Q: What does DFT-HSE06 give for a (110) slab of potassium tetrafluoropalladate(II) (No. 12) (10.0 Å film)?
A: The surface energy is 0.29 J/m².

Task: estimate the SOGGA result for the Mn_Ni defect (site 2 of 5) in Ni12Sn3Sb (No. 123) (4.17% Mn).
Answer: density of states within about 0.4 eV of the Fermi level 0.717 states/eV per atom, spin polarisation near the Fermi level -6.40 %, net spin moment of the cell 2.705 μB and largest spin moment on one atom 2.755 μB

Task: estimate the BEEF-vdW result for Y6GaSn2(10-10) (No. 189) (21.3 Å film).
Answer: work function 3.15 eV

Task: estimate the DFT-r2SCAN result for the neutral In_Ga defect (site 2 of 3) in In3Ga3As4Sb2 (No. 6) (24-atom cell).
Answer: computed gap between filled and empty levels 0.000 eV

Q: What does DFT-r2SCAN give for Ta3In (No. 223)?
A: The density of states within about 0.4 eV of the Fermi level is 1.152 states/eV per atom.

Q: What does DFT-PBEsol give for Ca8RhAg2 (No. 12)?
A: The density of states within about 0.4 eV of the Fermi level is 0.874 states/eV per atom.

Task: estimate the DFT-HSE06 result for SrCa3Ge2 (No. 26).
Answer: computed smallest direct gap 0.815 eV

Q: What does DFT-HSE06 give for Sr3CaPd4Cu2Ge6 (No. 8)?
A: The density of states within about 0.4 eV of the Fermi level is 0.384 states/eV per atom and the energy of mixing from Ca2Pd2CuGe3 and Sr2Pd2CuGe3 in the Amm2 structure is -0.558 meV/atom.

Task: estimate the DFT-HSE06 result for the neutral V_P defect (next to 3 Hf and 6 Ti) in HfTiP (No. 157) (27-atom cell).
Answer: density of states within about 0.4 eV of the Fermi level 0.359 states/eV per atom

Task: estimate the r2SCAN+SOC result for YPd2Sn2(100) (No. 129) (8.8 Å film).
Answer: density of states within about 0.2 eV of the Fermi level 0.517 states/eV per atom

Task: estimate the optB88-vdW result for CaTiN2(100) (No. 59) (5.4 Å film).
Answer: electron affinity 2.25 eV

Q: What does DFT-HSE06 give for the neutral V_Ni defect (site 1 of 5) in PtNi5GeSi5 (No. 6) (24-atom cell, from the pure elements) (remark: doubtful: it includes the strain energy of another functional's geometry)?
A: The formation energy is 2.10 eV.

Q: What does DFT-HSE06 give for CaZrP(100) (No. 129) (14.4 Å film)?
A: The density of states within about 0.2 eV of the Fermi level is 0.357 states/eV per atom.

Task: estimate the DFT-r2SCAN result for CrIr5RhPd (No. 123).
Answer: lattice constant a 3.829 Å, lattice constant c 7.681 Å, density 18.03 g/cm³, mean distance to the nearest neighbour 2.682 Å, mean distance from Rh to its 12 nearest neighbours 2.685 Å and mean distance from Ir to its 12 nearest neighbours 2.715 Å

Task: estimate the DFT-r2SCAN result for CsAuS(010) (No. 63) (8.4 Å film).
Answer: surface energy 0.23 J/m²

Task: estimate the BEEF-vdW result for the B_Si defect (site 4 of 5) in Ge2Si5C (No. 8) (1 in 30).
Answer: density of states within about 0.4 eV of the Fermi level 0.103 states/eV per atom

Q: What does DFT-r2SCAN give for Ga substituting for Sn in Sn6SiO8 (I-4m2) (1 in 12)?
A: The net spin moment of the cell is 1 μB and the largest spin moment on one atom is 0.149 μB.

Q: What does DFT-PBEsol give for the neutral Ga_Y defect in Y2AgCu4Ga3 (No. 115) (30-atom cell)?
A: The density of states within about 0.4 eV of the Fermi level is 0.497 states/eV per atom.

Q: What does r2SCAN+rVV10 give for the Zn_In defect (site 1 of 8) in In4P3As (No. 6) (1 in 16)?
A: The computed widest gap near the Fermi level is 0.747 eV and the computed gap between filled and empty levels is 0.000 eV.

Task: estimate the DFT-PBEsol result for the (010) surface of BeZnSe2 (Pmc21) (13.2 Å film).
Answer: surface energy 0.45 J/m²

Task: estimate the DFT-HSE06 result for the Au_Hg defect in K2HgSnSe4 (No. 121) (1 in 4).
Answer: computed widest gap near the Fermi level 1.611 eV, computed gap between filled and empty levels 0.000 eV, net spin moment of the cell 1 μB and largest spin moment on one atom 0.216 μB
Experiment gives undoped K2HgSnSe4 (tetragonal) a band gap of 2.01 eV.

Q: What does r2SCAN+D3(BJ) give for the S_O defect (site 2 of 2) in Mg5VO6 (No. 12) (1 in 18) (remark: doubtful: it includes the strain energy of another functional's geometry)?
A: The substitution energy is 4.93 eV.

Q: What does rev-vdW-DF2 give for Tl2AlF5 (No. 107) (remark: doubtful)?
A: The lattice constant c is 8.092 Å.

Task: estimate the DFT-PBEsol result for AuAsTe(100) (No. 12) (22.9 Å film).
Answer: computed band gap 0.00 eV